Simulation summary

Co₃RhP₈ in P1 by r2SCAN -> electronic permittivity 21.48, lowest optical vibration 155 cm⁻¹, highest vibration at Γ, with the longitudinal shift 492 cm⁻¹, largest principal refractive index 4.75, mean Born charge of Co -4.95 e